Computed values

Formula & Space group & System & Theory & Wavenumber below which modes carry 50% of the heat in a polycrystal with 100 nm grains [cm⁻¹] & Wavenumber below which modes carry 90% of the heat in a polycrystal with 100 nm grains [cm⁻¹] \\
\hline
FeGaIrTi & #216 & for T = 300 K & DFT-r2SCAN & 98 & 221 \\
ZnInAlSe4 & I-4 & at 300 K & r2SCAN+rVV10 & 46 & 86 \\
PtSnSe4 & P2/m & at 600 K & r2SCAN+rVV10 & 65 & 116 \\
Mg$_3$N$_2$ & #194 & for T = 600 K & DFT-r2SCAN & 164 & 410 \\
GeN$_4$Sr$_4$ & #14 & for T = 300 K & DFT-r2SCAN & 50 & 157 \\
Ca$_5$ClCr$_3$O$_{12}$ & #173 & for T = 300 K & r2SCAN+U & 50 & 198 \\
FeO$_{24}$P$_6$Ti$_4$ & #2 & for T = 600 K & r2SCAN+U & 76 & 409 \\
CaF$_6$GaLi & #163 & for T = 300 K & DFT-r2SCAN & 69 & 194 \\
Ba$_2$FeO$_6$Sb & #225 & for T = 300 K & r2SCAN+U & 94 & 276 \\
LaMnSbO & P4/nmm & at 600 K & DFT-r2SCAN & 63 & 291 \\
AgPtIrO6 & P-31c & at 300 K & DFT-r2SCAN & 72 & 157 \\
weberite-type Ba$_2$O$_7$U$_2$ & - & for T = 300 K & r2SCAN+U & 83 & 445 \\
tetragonal OPd & #131 & for T = 300 K & DFT-r2SCAN & 131 & 237 \\
Cr$_3$Mg$_2$S$_8$V & #166 & for T = 600 K & DFT-r2SCAN & 73 & 218 \\
Ba2Sn3S8 & C2/m & at 600 K & r2SCAN+rVV10 & 37 & 108 \\
Ca$_2$O$_4$Ti & #62 & for T = 600 K & DFT-r2SCAN & 84 & 212 \\
GdNbO4 & P2/c & at 300 K & DFT-r2SCAN & 88 & 347 \\
BaBi$_2$Ga$_2$O$_7$ & #5 & for T = 300 K & DFT-r2SCAN & 38 & 202 \\
CrBr3 & R-3 & at 600 K & r2SCAN+U+rVV10 & 51 & 117 \\
La$_2$S$_6$ScY & #14 & for T = 600 K & DFT-r2SCAN & 50 & 184 \\
Hf$_2$NiS$_4$ & #8 & for T = 600 K & DFT-r2SCAN & 56 & 107 \\
BaGe$_6$N$_8$ & #44 & for T = 300 K & DFT-r2SCAN & 126 & 260 \\
FeGa & #166 & for T = 600 K & DFT-r2SCAN & 54 & 159 \\
As$_2$KPa & #166 & for T = 600 K & r2SCAN+rVV10 & 65 & 109 \\